Calculated properties

1. Ru₂Si (ruthenium silicide) in Pnma, #62, r2SCAN structure, axes b < a < c: LAK + Boltzmann transport with a constant mean free path (remark: not checked against measurements) transverse orbital magnetoresistance Δρ/ρ (averaged over three axes, with field times mean free path at 100 T nm) 1.7 %, transverse orbital magnetoresistance Δρ/ρ (averaged over three axes, with field times mean free path at 1000 T nm) 37 %, longitudinal orbital magnetoresistance Δρ/ρ (averaged over three axes, with field times mean free path at 100 T nm) 0.70 %, longitudinal orbital magnetoresistance Δρ/ρ (averaged over three axes, with field times mean free path at 1000 T nm) 16 %
2. amorphous Si₃N₄ functionalized with NH₂ (4.3/nm²) and NH (4.3/nm²), etch step (*N)3SiF + HF(g) + HF(g) → (*N)2SiF2 + *NH + HF(g) (HF breaking the Si-N back bond, with a second HF as the proton's relay), at the Si that starts bonded to F at 1.61, N at 1.74, N at 1.74 and N at 1.75 Å, whose 1.74 Å bond breaks, 1.16 nm² cell: r2SCAN+rVV10 (remark: one patch of a glass that a learned potential made; one site of one small amorphous model; the surface is metastable, as it has a lower form) calculated gap of the thin slab with its surface states (before the step) 3.86 eV
3. Pt(111) (clean surface), reaction Ru(tmm)(CO)3 → Ru(tmm)(CO)2* + CO* (Ru(tmm)(CO)3 = tricarbonyl(trimethylenemethane)ruthenium), 1.07 nm² cell: optB88-vdW//r2SCAN+rVV10 (remark: not checked against measurements; its electronic state is in doubt) reaction energy (from the separated reactants to the adsorbed products, with the surface annealed) -3.24 eV
4. gaseous Au(C2H4), name: (ethylene)gold: r2SCAN-D4//ωB97X-D3(BJ) (remark: not checked against measurements) vertical ionization energy 7.33 eV, adiabatic ionization energy 6.92 eV, vertical electron affinity 0.91 eV, adiabatic electron affinity (the anion is in loosely held pieces) 1.67 eV, anion vertical detachment energy (the anion is in loosely held pieces) 2.39 eV
5. (1̄11)-oriented monoclinic HfO₂ after surface hydroxylation (2.3 × 10¹⁴ terminal and 2.3 × 10¹⁴ bridging OH groups/cm²), surface Hf atom (bonded to 6 O, and to O of the adsorbate; 1.6 Å below the adsorbate-free surface's top heavy atom; one of 2 alike) beside intact adsorbed SiPh(OMe)3, coverage 0.76 per nm²: r2SCAN on r2SCAN+rVV10 geometries Bader charge of Hf (ground state) 2.67 e, Bader charge of Hf (with the core hole, counting its charge) 2.82 e, range of the initial-state Hf 4f7/2 shifts over the like atoms (highest less lowest) 0.12 eV
6. Si in P6₃/mmc, #194, interstitial H at the I3 (T2) stacking fault on (0001), charge +1: HSE06 on r2SCAN geometries (remark: not checked against measurements) segregation energy (on the lowest site in or beside the fault, negative if bound) -0.014 eV
7. fcc iridium (111) junction with a 2-atomic-plane hcp titanium (0001) liner, listed from the bottom up, matched at 16:13:16 surface cells, strained by up to 1.8%, each crystal's close-packed rows turned from the last one's by 14° then 14°, the two leads aligned: PBEsol + Landauer transport (remark: the same calculation in r2SCAN missed its lab check on sharp joins of pure metals; an idealized interface; a layer is distorted or partly rebuilt; its magnetic state is unsure; a lower structure may exist) specific resistance 1.64 fΩ m², mean electron reflection probability 75.9 %, Landauer conductance per area 0.4633 ×10¹⁵ S/m²
8. insertion reaction AlCl₃ + SiCl₂ → Al(SiCl₃)Cl₂ in the gas phase: collision-limit rate theory on CCSD(T)//ωB97X-D3(BJ) (remark: the same calculation in ωB97M-V missed its lab check on rates; no saddle was found, and the real rate may be far lower; may be far slower at low pressure) log10 of an upper bound on the rate constant in cm³ molecule⁻¹ s⁻¹ (100 °C, high-pressure limit) -9.5, log10 of an upper bound on the rate constant in cm³ molecule⁻¹ s⁻¹ (200 °C, high-pressure limit) -9.5, log10 of an upper bound on the rate constant in cm³ molecule⁻¹ s⁻¹ (300 °C, high-pressure limit) -9.4, log10 of an upper bound on the rate constant in cm³ molecule⁻¹ s⁻¹ (400 °C, high-pressure limit) -9.4